Computed values

Calculations on the O-O pair (O_i–O_i) in diamond-cubic Ge (at the measured lattice, charge 0, Cs symmetry, atom: the other of the defect's two O, with 2 Ge as neighbours) with DFT-r2SCAN yield a Ge–O–Ge bond angle of 121 degrees.